Q: What does GGA-PBEsol give for Ga2AlSbAs2 in Cm, No. 8 (remark: doubtful: the gap is so narrow that the bands may be inverted)?
A: The conduction-band effective mass is 0.04 m_0.

Task: estimate the DFT-LDA result for InAl2PAs2 in I-4m2.
Answer: conduction-band effective mass 0.09 m_0

Task: estimate the GGA-PBEsol result for ordered LuAl0.5Ga0.5O3 in R3, No. 146.
Answer: conduction-band effective mass 0.38 m_0

Task: estimate the GLLB-SC result for SnGeSb4Te8 in C2/m.
Answer: conduction-band effective mass 0.12 m_0

Q: What does PBE+D3(BJ) give for a nanosheet of rhombohedral bismuth(III) telluride in R-3m, No. 166 (1 layer thick)?
A: The conduction-band effective mass is 0.09 m_0.

Task: estimate the LAK result for HfGeSi4N8 in Pm, No. 6 (remark: doubtful).
Answer: conduction-band effective mass 1.67 m_0

Q: What does GGA-PBE give for LuSc3Ga2Al2O12 in R3, No. 146?
A: The conduction-band effective mass is 0.54 m_0.

Q: What does PBE+D3 give for a nanosheet of Cd2SbPS6 in Cm, No. 8 (2-layer-thick film)?
A: The conduction-band effective mass is 0.21 m_0.

Q: What does GGA-PBEsol give for BaCaW2O8 in I-4 (remark: doubtful)?
A: The conduction-band effective mass is 2.11 m_0.

Q: What does vdW-DF give for Cd6Te3S2Se in Cm?
A: The conduction-band effective mass is 0.06 m_0.

Task: estimate the r²SCAN result for ordered TlIn0.5Ga0.5Se2 in I-42m, No. 121.
Answer: conduction-band effective mass 0.41 m_0

Task: estimate the GLLB-SC result for ScSbSe2Te in R3m, No. 160.
Answer: conduction-band effective mass 0.41 m_0

Q: What does PBE+D3(BJ) give for ordered WS1.5Se0.5 in Pmn21, No. 31 (remark: doubtful)?
A: The conduction-band effective mass is 0.48 m_0.

Q: What does TASK give for ordered ZnSe0.75Te0.25 in P1, No. 1?
A: The conduction-band effective mass is 0.18 m_0.

Q: What does r2SCAN+rVV10 give for a nanosheet of platinum(IV) sulfide (PtS2) in P-3m1, No. 164 (4-layer-thick film)?
A: The conduction-band effective mass is 0.40 m_0.

Q: What does r2SCAN+D3(BJ)-ATM give for Ga6Sb4AsP in Cm?
A: The conduction-band effective mass is 0.04 m_0.

Task: estimate the r2SCAN+rVV10 result for GeBiSbTe4 in R3m, No. 160.
Answer: conduction-band effective mass 0.11 m_0

Q: What does GGA-PBEsol give for MgZr2O5 in Cmcm, No. 63?
A: The conduction-band effective mass is 1.49 m_0.

Q: What does DFT-LDA give for ordered Ga0.75Al0.25P in Amm2, No. 38 (remark: doubtful)?
A: The conduction-band effective mass is 0.38 m_0.

Task: estimate the rev-vdW-DF2 result for GeBiSbSe4 in R3m, No. 160.
Answer: conduction-band effective mass 0.17 m_0

Q: What does DFT-LDA give for ScGaY2N4 in Pm?
A: The conduction-band effective mass is 0.42 m_0.

Task: estimate the GGA-PBE result for Sn4S6TeSe in R3m.
Answer: conduction-band effective mass 0.41 m_0

Q: What does GGA-PBE give for ordered In0.5Ga0.5ScO3 in Cm, No. 8?
A: The conduction-band effective mass is 0.38 m_0.

Q: What does r2SCAN+D3(BJ) give for a sheet of β-GaS in P63/mmc (3 layers)?
A: The conduction-band effective mass is 0.50 m_0.